DFT results

* ruthenium (space group P63/mmc, #194), exchange of a solute Mg atom with a neighboring Ru vacancy, 2.64 Å hop along (0.33, 0.67, 0.5) in fractional coordinates: LAK + a wind-force scattering model (remark: the same calculation in r2SCAN missed its lab check; its sign is often wrong in transition metals) electromigration wind-force coefficient K, Z*_wind × ρ, with j parallel to the jump vector (negative = force in the direction of electron flow) 41 micro-ohm cm
* IGZO (space group P2/m, #10), Co replacing Ga (Co(Ga)), ordered-cation model, N↑ − N↓ equivalent to 4 μB at q = 0 and 3 μB at q = -1: HISS (remark: such barriers missed their lab check, and real ones can be far lower) height of the crossing point above the initial-state minimum in the configuration coordinate diagram, electron capture at q = 0 0.08 eV, Marcus barrier height for electron trapping at the defect with charge 0 0.08 eV, classical thermal barrier for hole capture from the 1D configuration-coordinate model, starting charge state -1 0.29 eV, non-radiative hole-capture barrier by Marcus theory, starting from charge state -1 0.27 eV
* freestanding (001)-oriented ZrO2 thin film 4 cation layers thick, cut from the ferroelectric orthorhombic Pca2_1 phase, 1 O²⁻ relocated to the positive face from the negative face for every 53 Å², 1 by 2 surface cell, polar direction parallel to c: r2SCAN+rVV10 (remark: not checked against measurements; it may have no barrier to the lower form; only metastable) separation of cation layers 1 and 2 (layer 1 at the face with positive polarization charge) 2.440 angstrom, separation of cation layers 2 and 3 (layer 1 at the face with positive polarization charge) 2.533 angstrom, separation of cation layers 3 and 4 (layer 1 at the face with positive polarization charge) 2.465 angstrom
* the sublimation BeCl2(s) → BeCl2(g), chain structure, space group Ibam, 2 formula units per primitive cell: rev-vdW-DF2 (remark: this method missed its lab check on differences between like compounds; probably too high, as the crystal has no thermal expansion or disorder) entropy change from crystal to vapour at 298 K and a pressure of 1 bar 170 J/(mol K)
* electron-induced heterolytic cleavage C2F5CN → CF3CFCN⁺ + F⁻ in the gas phase, parent molecule: pentafluoropropionitrile: B2GP-PLYP-D3(BJ)//ωB97X-D3(BJ) (remark: not checked against measurements) thermodynamic threshold energy at 0 K 11.32 eV
* substitutional N on the O site in amorphous In-Zn-O (In:Zn = 1:3), at the oxygen position bound to zinc at 1.95, 1.99 and 2.04 Å and to indium at 2.08 Å before defect formation: r2SCAN (remark: a learned potential made the glass; not checked against measurements, and a related check on crystals missed; one site in one model; may include the glass's own relaxation) transition level ε(+1/−1) measured from the VBM 0.60 eV
* Pt adatom on free-standing 1H-MoSe2 monolayer with a MoSe_3 vacancy cut from the upper face, one Mo removed with three of its Se neighbours: RPBE on r2SCAN+rVV10 geometries (remark: the same calculation in r2SCAN+rVV10 missed its lab check) E_sheet + E_free atom − E_sheet+atom at the most stable site 5.57 eV, energy relative to an adatom on the pristine sheet at its deepest site -3.54 eV
* H atom elimination from SiHFBr upon gas-phase electron capture to leave the SiFBr⁻ anion: r2SCAN-D4//ωB97X-D3(BJ) (remark: not checked against measurements) thermodynamic threshold energy at 0 K 1.01 eV
* isolated Au atom on suspended pristine graphene: rev-vdW-DF2 on r2SCAN+rVV10 geometries (remark: not checked against measurements) through-sheet diffusion barrier from where the atom lands 10.06 eV
* baddeleyite-type hafnium oxide, interstitial Mn atom (Mn(i)), lowest-energy state along the hop path: r2SCAN (remark: a rival form or path lies close; not checked against measurements) defect relaxation volume in charge state +3 at E_F = E_VBM 8.3 Å³, relaxation volume (charge state +3, electron reservoir at the CBM) 10.9 Å³
* amorphous 3:2:1 indium-gallium-zinc oxide, In atom (neighbours O at 2.16, 2.24, 2.24, 2.24, 2.26 and 2.40 Å; H at 1.86 Å; nearest metal In at 3.06 Å; 1.86 Å from the defect) at interstitial H (charge -1; as H on metal; nearest metals In at 1.9 Å, In at 1.9 Å, Zn at 2.7 Å, In at 3.2 Å and In at 3.3 Å): HSE06 ΔSCF on r2SCAN geometries (remark: not checked against measurements; a learned potential made the glass; usually not the lowest form at this charge; without the cell's charged background, about 0.2 eV higher per unit of positive charge) XPS chemical shift ΔE_b of the In 3d level relative to its mean in the defect-free film -0.38 eV
* hydrolytic cleavage of the Si-Si bond of Si(OH)F2-SiH3 in liquid water (cluster model for Si), extra explicit H2O: 3, medium: pure water, mechanism: associative: LC-ωPBE-D3(BJ)/SMD//B3LYP-D4 (remark: this method missed its lab check; the change with temperature is unreliable) log10 of the per-bond transition state theory rate in s⁻¹ at 80 °C in pure H2O -4.6, log10 of the per-bond transition state theory rate in s⁻¹ at 160 °C in pure H2O -2.9
* scandium substituted for aluminum at the coincidence-site-lattice (CSL) interface of Al3Sc(111) and Ti(0001), one antisite atom in 0.87 nm², cells matched 1:4 at the surfaces, in-plane twist 0°, Ti strains -1.6% and -1.6%: r2SCAN (remark: not checked against measurements; an idealized interface, with no sites tried inside the Ti) E_seg at the most stable segregation site, relative to a substitutional site in bulk Al3Sc (negative if bound) -0.14 eV
* the gas-phase dissociation CHFCl → CHF + Cl: ωB97M-V//ωB97X-D3(BJ) (remark: not checked against measurements) BDE(0 K) 3.43 eV
* polar orthorhombic (Pca21) ZrO2 with Mo on 12.5% of the cation sites and compensating vacancies on 6.25% of the cation sites, stress-free, one quasi-random Zr26Mo4O64 cell: r2SCAN (remark: not checked against measurements; uncertain, as one strain is very soft) polycrystalline bulk modulus in the Hill approximation 147 GPa, polycrystalline shear modulus in the Hill approximation 65 GPa
* alpha-SnO (space group P4/nmm), Cu on Sn's site: r2SCAN+rVV10 with HSE06 band edges (remark: a further charge may be stable; this method missed its lab check) only stable charge state q 0.00 e